Si, interstitial Ge atom, total spin moment of 1 μB in the +1 charge state and 0 μB in the 0 charge state, with a metastable structure in the 0 charge state | DD-r2SCAN (remark: one charge is never the lowest (negative U); one vibration describes it poorly; such values missed their lab check) | Huang Rhys factor (charge +1, from the geometry of charge 0) 39 | effective phonon energy (charge +1, along the +1/0 configuration coordinate) 12 meV | effective phonon energy (charge 0, along the +1/0 configuration coordinate) 8 meV
InGaZnO4 (No. 10), complex formed by a Sn-on-Ga substitution and an interstitial H atom, ordered-cation model, N↑ − N↓ equivalent to 1 μB at q = +1 and 0 μB at q = 0, q = 0 not in its lowest-energy configuration but a metastable one | DD-r2SCAN (remark: one charge is never the lowest (negative U); the pair isn't bound at some charges; one vibration describes it poorly; from an extrapolated curve; such values missed their lab check) | Huang Rhys factor (charge 0, from the geometry of charge +1) 41
α-quartz SiO2 (P3221), interstitial Na, net spin 0 μB at charge +1 and 1 μB at charge 0 | HISS (remark: one charge is never the lowest (negative U); one vibration describes it poorly; from an extrapolated curve; such values missed their lab check) | Huang Rhys factor (charge 0, from the geometry of charge +1) 110
m-HfO2, Pd-on-Hf substitution, spin state with total moment 1 μB for defect charge -3 and 0 μB for defect charge -4 | HISS (remark: it has rearranged away from the named sites; a lower electronic state was found; one vibration describes it poorly; such values missed their lab check) | Huang Rhys factor (charge -3, from the geometry of charge -4) 92 | effective phonon energy (charge -3, along the -3/-4 configuration coordinate) 21 meV | Huang Rhys factor (charge -4, from the geometry of charge -3) 82 | effective phonon energy (charge -4, along the -3/-4 configuration coordinate) 23 meV
4H-SiC (No. 186), interstitial B atom, total spin moment of 0 μB in the +3 charge state and 1 μB in the +2 charge state, with a metastable structure in the +2 charge state | HSE (remark: one vibration describes it poorly; such values missed their lab check) | Huang Rhys factor (charge +3, from the geometry of charge +2) 15 | effective phonon energy (charge +3, along the +3/+2 configuration coordinate) 58 meV | effective phonon energy (charge +2, along the +3/+2 configuration coordinate) 52 meV | emission width at 0 K (hole capture at charge +2) 0.40 eV
AlN, Ge-on-N substitution, spin state with total moment 2 μB for defect charge +3 and 3 μB for defect charge +2 | DD-r2SCAN (remark: one charge is never the lowest (negative U); one vibration describes it poorly; such values missed their lab check) | Huang Rhys factor (charge +3, from the geometry of charge +2) 25 | effective phonon energy (charge +3, along the +3/+2 configuration coordinate) 38 meV | Huang Rhys factor (charge +2, from the geometry of charge +3) 53 | effective phonon energy (charge +2, along the +3/+2 configuration coordinate) 50 meV | emission width at 0 K (electron capture at charge +3) 0.51 eV
alpha-Al2O3 (R-3c), interstitial Rh, net spin 1 μB at charge 0 and 0 μB at charge -1 | HSE (remark: one vibration describes it poorly; such values missed their lab check) | Huang Rhys factor (charge 0, from the geometry of charge -1) 78 | effective phonon energy (charge 0, along the 0/-1 configuration coordinate) 21 meV | Huang Rhys factor (charge -1, from the geometry of charge 0) 60 | effective phonon energy (charge -1, along the 0/-1 configuration coordinate) 26 meV | emission width at 0 K (hole capture at charge -1) 0.56 eV
beta-Ga2O3 (C2/m), vacancy of O, on the O site with 3 Ga neighbours at a mean 1.91 Å, net spin 0 μB at charge +2 and 1 μB at charge +1, in a metastable form at charge +2 | DD-r2SCAN (remark: one charge is never the lowest (negative U); one vibration describes it poorly; such values missed their lab check) | Huang Rhys factor (charge +2, from the geometry of charge +1) 100 | effective phonon energy (charge +2, along the +2/+1 configuration coordinate) 16 meV | effective phonon energy (charge +1, along the +2/+1 configuration coordinate) 23 meV
beta-Si3N4, interstitial C atom, total spin moment of 1 μB in the -1 charge state and 0 μB in the -2 charge state, with a metastable structure in the -2 charge state | HSE (remark: one vibration describes it poorly; such values missed their lab check) | Huang Rhys factor (charge -1, from the geometry of charge -2) 38 | effective phonon energy (charge -1, along the -1/-2 configuration coordinate) 42 meV | Huang Rhys factor (charge -2, from the geometry of charge -1) 28 | effective phonon energy (charge -2, along the -1/-2 configuration coordinate) 28 meV | emission width at 0 K (electron capture at charge -1) 0.44 eV | emission width at 0 K (hole capture at charge -2) 0.55 eV